DFT results

r²SCAN+rVV10 gives a fcc Rh (100)/cubic InP (100) stack (remark: this method failed a lab check: work of separation) a work of separation of 3.68 J m⁻².

r²SCAN+rVV10 gives a cubic ZnS (110)/rhombohedral Ga2O3 (01-12) stack a work of separation of 0.544 J m⁻², a closest atomic contact across the interface of 2.00 Å and an interface dipole barrier of 0.606 eV.